First-principles data

We ran HSE06 on r2SCAN geometries on an O atom (bonded to 2 In and 1 Ga; 2.92 Å from the defect) at an O vacancy holding one H (charge -1; as H on metal; the missing O was bonded to 2 Ga and 1 Zn; nearest metals Zn at 1.5 Å, Ga at 1.7 Å, Ga at 2.1 Å, In at 3.3 Å and In at 3.8 Å) in a-InGaZnO<sub>4</sub> (low density, 5.24 g/cc) (remark: such values missed their lab check; a learned potential made the glass; metals trap two of the electrons, and in HSE06 such forms are almost never as stable as charge +1) and found that its oxygen-17 quadrupolar coupling C_Q is 5.87 MHz.